First-principles data

Within r²SCAN+U+rVV10, TlMgVBr6 [C2] is found to have a mean electron mass of 3.10 electron masses. Rb2PbO3 [Pnma] was studied in r²SCAN+SOC, where its valence spin splitting equals 0.00 meV, its valence spin splitting coefficient α equals 0.00 eV Å, its conduction spin splitting equals 0.00 meV and its conduction spin splitting coefficient α equals 0.00 eV Å. AgWO4 [P2/c] was studied in r2SCAN meta-GGA, where its electrons per atom (filled shells, Ag 4d) equals 9.4, its band centre from the valence band top (filled shells, Ag 4d) equals -2.85 eV, its electrons per atom (filled shells, W 5d) equals 3.1, its band centre from the valence band top (filled shells, W 5d) equals -4.74 eV, its electrons per atom (filled shells, O 2p) equals 4.8 and its band centre from the valence band top (filled shells, O 2p) equals -3.27 eV. Within r2SCAN meta-GGA, La2Zn2In3 [Cmcm] is found to have a shear modulus of 40.6 GPa, a Young's modulus of 99.8 GPa, a Poisson ratio of 0.23, a density of 6.96 g/cm³, a hydrostatic bulk modulus of 61.3 GPa and a universal anisotropy index of 0.20. RhGeTe [P21] was studied in r²SCAN shifted to the HSE06 gap, where its refractive index at 589 nm (at 36° from a) equals 4.77, its refractive index at 589 nm (along b) equals 4.77 and its refractive index at 589 nm (at 11° from c) equals 4.74. Ti2CoGa3 [P63/mmc] was studied in r2SCAN meta-GGA, where its resistivity times mean free path along worst axis equals 24.8 ×10⁻¹⁶ Ω m² and its spin polarisation of current equals 29 %. La2As4O9 [P-1] was studied in r2SCAN meta-GGA, where its bulk over shear modulus equals 1.43, its longitudinal sound speed equals 3.54 km/s, its transverse sound speed equals 2.13 km/s, its mean sound speed equals 2.36 km/s, its Debye temperature equals 275 K and its minimum lattice thermal conductivity equals 0.67 W/(m K). Within r2SCAN meta-GGA, Mg2Rh2P [P4/mbm] is found to have an energy of formation of -0.67 eV per atom. YAg(SO4)2 [P21/m] was studied in r2SCAN meta-GGA, where its nearest neighbours (S–O) equals 1.45 Å, its nearest neighbours (Y–O) equals 2.26 Å and its nearest neighbours (Ag–O) equals 2.29 Å. La3BiS2 [P-3m1] was studied in r²SCAN+rVV10, where its plasma frequency equals 2.87 eV, its rms Fermi velocity equals 4.54 ×10⁵ m/s, its resistivity times mean free path equals 29.1 ×10⁻¹⁶ Ω m², its lowest plasma frequency equals 2.19 eV, its highest plasma frequency equals 3.16 eV and its resistivity times mean free path along best axis equals 23.9 ×10⁻¹⁶ Ω m². C12H9NO4 [P-1] was studied in r²SCAN+rVV10, where its distance to the next valence band equals 0.00 eV. ordered Sr0.5Ca0.5SO4 [P-3m1] was studied in HSE06 hybrid DFT, where its theoretical least direct gap equals 7.15 eV and its theoretical band gap with spin-orbit coupling equals 7.15 eV. CsNa2GdBr6 [R3] was studied in r²SCAN+rVV10, where its energy above hull equals 48 meV/atom, its cohesive energy equals 3.59 eV/atom and its density equals 4.01 g/cm³. Hf5Ru4Ag [P4/mmm] was studied in r2SCAN meta-GGA, where its interband ε2 (0.5 eV) equals 47, its interband ε2 (0.75 eV) equals 34, its interband ε2 (1 eV) equals 31, its interband ε2 (1.25 eV) equals 27, its interband ε2 (1.5 eV) equals 24 and its interband ε2 (2 eV) equals 19. Within HSE06 hybrid DFT, Rb3Ni2PaO6 [C2/m] is found to have a theoretical band gap of 4.65 eV. Within HSE06 hybrid DFT, Ba2Co2PaO6 [R-3m] is found to have a theoretical least direct gap of 3.22 eV and a theoretical band gap with spin-orbit coupling of 3.16 eV.